DFT results

When a Zn atom (bonded to 4 O; 3.88 Å from the defect) at an O vacancy (charge 0; the missing O was bonded to 1 Ga and 3 Zn; nearest metals Zn at 1.7 Å, Zn at 1.8 Å, Zn at 1.9 Å, Ga at 3.0 Å and Zn at 3.2 Å) in amorphous Ga-Zn mixed oxide with a molar Ga-to-Zn ratio of 1:2 is calculated with r²SCAN (remark: such values missed their lab check; a learned potential made the glass; includes a lasting rearrangement of the glass), the zinc-67 quadrupolar coupling C_Q is -18.0 MHz and the ηQ is 0.40.
We ran ωB97X-D3(BJ) on the product adduct in the gas-phase ligand-exchange reaction of GeCl4 with In(CH3)3 to give GeCl3CH3 and In(CH3)2Cl (singlet spin state) and found that its d(Ge–Cl) for the bond broken by the reaction is 3.71 angstrom, its Ge–Cl Mayer BO (bond cleaved in the reaction) is 0.04, its d(In–C) for the bond broken by the reaction is 4.76 angstrom, its In–C Mayer BO (bond cleaved in the reaction) is 0.00, its r(Ge–C) for the bond made in the reaction is 1.91 angstrom and its Mayer bond order (MBO) of the Ge–C bond created during the reaction is 1.12.
We ran DD-r2SCAN on Hg on Ti's site in rutile TiO2 (P42/mnm) (net spin 0 μB at charge +2 and 1 μB at charge +1) (remark: one charge is never the lowest (negative U); depends on the cell's size; such values missed their lab check) and found that its Eem^vert (e⁻ capture, initial q = +2) is 1.50 eV and its vertical excitation energy from the defect level to the CBM, initial charge state +1 is 3.42 eV.
We ran transition-state theory on RPBE with r2SCAN+rVV10's prefactor on an isolated Mg adatom at the A-type step (square microfacet) of Al(111) (remark: the same calculation in r2SCAN+rVV10 missed its lab check on barriers) and found that its jump rate per path over the step edge to the lower terrace at 25 °C is 2.8e+09 s⁻¹, its jump rate per path over the step edge to the lower terrace at 100 °C is 1.1e+10 s⁻¹ and its jump rate per path over the step edge to the lower terrace at 250 °C is 5.1e+10 s⁻¹.
When the aqueous conversion of [WO2(C3H3O4)2(H2O)] (distorted octahedral, singlet, ligand bound by 3 carboxyl O, protonated at carboxyl O ×2) to [WO2(C3H3O4)(C3H4O4)(OH)] (octahedral, singlet, ligand bound by 3 carboxyl O, protonated at carboxyl O ×3) (balanced by liquid water; ligand, in any protonation state: malonate) is calculated with PBE0-D3(BJ)/SMD//B3LYP-D4 with no outer waters (remark: not checked against measurements), the standard Gibbs free energy change at 25 °C is -12.9 kJ/mol.
We ran DD-r2SCAN on Ga on Si's site next to a vacancy of Si in diamond cubic Si (Fd-3m) (in its lowest form at each charge) and found that its Ω_rel at q = 0 is -7.2 Å3, its (dE_f/dε_∥)_min over orientations, (001) biaxial strain, tension positive, q = 0 is 21 meV/%, its (dE_f/dε_∥)_max over orientations, (001) biaxial strain, tension positive, q = 0 is 127 meV/%, its dE_f/dε for uniaxial stress ∥ [110] (ε > 0 in tension, q = 0, min. over orientations) is -15 meV/% and its highest slope of formation energy vs. tensile strain among defect orientations, uniaxial stress along [110], charge 0 is 111 meV/%.
When 6L WSe2 with layer sequence AbA–BcB–CaC–BcB–AbA–BcB (bottom to top) (stacking notation starts at the bottom, capitals mark anions) is calculated with HSE06 on r2SCAN+rVV10 geometries (remark: not checked against measurements), the VBM at Γ relative to the vacuum level above is -5.214 eV, the share of the VBM partial charge density in layer 1 from the bottom is 3 %, the share of the VBM partial charge density in layer 2 from the bottom is 21 %, the share of the VBM partial charge density in layer 3 from the bottom is 39 %, the share of the VBM partial charge density in layer 4 from the bottom is 27 % and the share of the VBM partial charge density in layer 5 from the bottom is 9 %.
When a C atom (bonded to O and Mo; one of 2 alike) of intact adsorbed Mo(CO)6 on bare Ta(110) surface (adsorbed at an areal density of 0.81/nm²) is calculated with PBEsol ΔSCF on r2SCAN+rVV10 geometries (remark: its lab check passed, but had no case like this), the C 1s BE (vs. EF, one-point calibration to experiment) is 285.81 eV.
We ran LAK ΔSCF on r2SCAN geometries on an N atom (bonded to 4 Ti at 1.94 to 2.29 Å and 1 La at 2.40 Å; bonded to the added La; 0.3 Å into the electrode from the electrode's outer plane) at La on Ti's site (0.6 Å outside the electrode's outer plane) in a stack of monoclinic ZrO2(010) between TiN(001) electrodes with 5.5 more O per nm² (remark: atoms' shifts narrowly missed their lab check; one small model of the interface) and found that its Fermi-level-referenced N 1s binding energy (calibrated with one measured line) is 395.92 eV and its N 1s binding energy shift with respect to the average peak position within the electrode without the defect is -1.20 eV.
We ran r2SCAN on HSE06 geometries on the v_B-C_B associate in hexagonal BN (at the measured lattice, charge 0, spin 1, about Cs symmetry, nucleus: B with 3 N at 1.40 to 1.46 Å, 1.4 Å from the atom with the most spin) (remark: not fully relaxed) and found that its nuclear quadrupole coupling constant of ¹¹B is 3.55 MHz and its spin-up minus spin-down electron count in the atom's Voronoi cell is -0.001 electrons.
When the gas-phase oxidative addition MoBr4 + HI → MoHBr4I is calculated with r2SCAN-D4//ωB97X-D3(BJ) (remark: the same calculation in ωB97M-V missed its lab check on transition metals' reaction enthalpies; a species has a lower, rearranged form), the enthalpy of reaction at 298 K is 86.0 kJ/mol.
When HCHO(ads) on CH2CHCHCH2-precovered Ru(0001) with a CH2CHCHCH2 areal density of 2.0 × 10^14 cm⁻² (periodic surface cell of 1.02 square nanometres) is calculated with rev-vdW-DF2 (remark: this method missed its lab check on clean surfaces), the ΔE_ads (negative for stable adsorption) is -1.50 eV and the adsorption energy penalty vs. the clean surface (positive = weaker binding) is -0.10 eV.
When a V_N–O complex near the Si(001)/Si2N2O interface (d_int = 0.2 Å (in Si, from interface #1)) is calculated with HISS (remark: one site in one model; the same calculation in HSE06 missed its lab check), the ε(+1/0) − E_VBM, Si is 0.88 eV.
We ran HSE06 ΔSCF on r2SCAN geometries on Ca on Al's site next to interstitial H in wurtzite AlN (P63mc) (charge 0, atom: N with 1 H at 1.02 Å, 3 Al at 1.93 to 1.94 Å and 1 Ca at 2.23 Å, 1.0 Å from the defect) (remark: such values missed their lab check) and found that its ΔEB(N 1s) relative to the perfect crystal is 1.30 eV.
When the v_Ga-Zn_Ga associate in wurtzite GaN (P63mc) (spin state with total moment 2 μB for defect charge 0 and 3 μB for defect charge -1, metastable form of the defect at charge 0) is calculated with DD-r2SCAN (remark: the same atoms are lower as another defect; may be a broken-symmetry spin state; the spin is unsure; the carrier's state changes on the way, so the curve is extrapolated; the carrier changes its orbital on the way; such barriers missed their lab check, and real ones can be far lower), the non-radiative electron-capture barrier by Marcus theory, starting from charge state 0 is 1.47 eV.
We ran DD-PBE0 on HSE06 geometries on Hf on Zr's site next to N on O's site in monoclinic ZrO2 (P21/c) (charge +2, spin 1/2, on the O site with 3 Zr at a mean 2.09 Å, about C1 symmetry, nucleus: N with 1 O at 1.38 Å, 1 Zr at 2.16 Å and 1 Hf at 2.24 Å, part of the defect and with the most spin) and found that its isotropic hyperfine parameter A_iso of ¹⁴N is 30.5 MHz, its dipolar hyperfine coupling T of ¹⁴N (A∥ = A_iso + 2T) is 39.4 MHz, its ¹⁴N quadrupole coupling constant e²qQ/h is -6.77 MHz and its spin-up minus spin-down electron count in the atom's Voronoi cell is 0.765 electrons.